Simulation summary

1. Ca4BiTe2I (I4/mmm, No. 139), neutral Li interstitial defect (Li_i), 32-site supercell, all Δμ = 0 relative to the elemental phases: PBEsol (remark: doubtful) formation enthalpy 0.41 eV
2. Sc4Pt2NiZn (R-3m, No. 166), substitutional Zr on the Sc site (Zr_Sc) (14-fold site), site fraction 1/16: mBEEF DOS within ~0.4 eV of E_F 0.635 states/eV per atom